Computed values

Mn substituted for Si at the (011) twin boundary in TiSi2 (C54 structure), 0.88 solute atoms per nm², with a the shortest axis and c the longest; r²SCAN (remark: not checked against measurements); segregation energy from the same sort of site in bulk TiSi2 (negative if bound) (most stable site) -0.31 eV